formula & system & method & magnetisation integrated within the Br's atomic spheres at t = 16.03 fs [μ_B] & magnetisation integrated within the Br's atomic spheres at t = 34.46 fs [μ_B] & magnetisation integrated within the Br's atomic spheres at t = 52.82 fs [μ_B] & magnetisation integrated within the Br's atomic spheres at t = 80.64 fs [μ_B] & magnetisation integrated within the Br's atomic spheres at t = 112.44 fs [μ_B] & magnetisation integrated within the Br's atomic spheres at t = 152.18 fs [μ_B] \\
\hline
p(2×2)-reconstructed Si(100) slab (initially adsorbate-free, tilted dimers) with Br added at a surface density of 5.1 nm⁻² & recoil ejection of Br from the surface, outermost Br coordinated to 1 Si of the surface, one run after a 4.966 eV kick straight out along the normal, lateral cell area 1.18 nm², 0 K & r2SCAN molecular dynamics & 0.00 & 0.00 & 0.00 & 0.30 & 0.44 & 0.45 \\